Calculated properties

Task: estimate the hybrid DFT (HSE06) result for the YInSe2(11-20) surface [No. 160] (6.1 Å thick film).
Answer: ionization potential (IP) 4.69 eV

Q: What does DFT (LDA) give for the YSc2Al6(10-10) surface [No. 191] (20.1 Å thick film)?
A: The workfunction is 4.46 eV.

Task: estimate the vdW-DF result for Li2PdZnO4 [No. 10].
Answer: B_0 106 GPa

Q: What does DFT (r2SCAN) give for a zinc atom occupying a copper lattice site in V3Cu2 [No. 139] (1 out of 10)?
A: The substitution energy is -0.13 eV.

Q: What does PBEsol+DMFT give for an aluminum atom occupying a tin lattice site (site 1 of 3) in Fe5Sn7 [No. 107] (1 out of 21)?
A: The largest lasting magnetic moment of any d shell in the paramagnetic regime is 1.658 μB and the instantaneous d-shell moment (maximum over sites) is 2.246 μB.

Task: estimate the r2SCAN+SOC result for a tantalum atom occupying a copper lattice site in L12 AuCu3 [No. 221] (1 out of 24).
Answer: DOS within ~0.4 eV of E_F 0.367 states/eV per atom

Q: What does r2SCAN+SOC give for Mn substituting for Si in A15 Nb3Si [Pm-3n] (12.5% Mn)?
A: The DOS within ~0.4 eV of E_F is 0.909 states/eV per atom.

Q: What does BEEF-vdW give for the (110) surface of Ca3Pd2Ag [P4/mmm] (7.5 Å film)?
A: The workfunction is 3.25 eV.